Computed values

When LaYSc$_2$O$_6$ (P-3m1, No. 164) is calculated with PBEsol0, the calculated band gap is 5.69 eV.
When AlB5N3P3 (Amm2) is calculated with PBE+D3(BJ), the calculated band gap is 0.00 eV.
When Hf$_2$VTaSi$_4$ (Pmmm, No. 47) is calculated with DFT-PBEsol, the calculated band gap is 0.00 eV.
We ran DFT-PBEsol on ilmenite-type SnMnO3 (R-3) (at 7.5 GPa) and found that its calculated band gap is 0.00 eV.